DFT results

At the HSE06 level, Ar at an interstitial site in 4H-silicon carbide in P6₃mc (remark: the carriers may be the host's own; a lower state may be missing; this method missed its lab check) shows a highest stable charge of 2 e and a lowest stable charge of 0.00 e.